First-principles data

Compound, Space group, Method, States at Fermi level with spin-orbit coupling [per eV per atom]
Ac2 Ag1 O8 Os1, P-1, r2SCAN, 0.20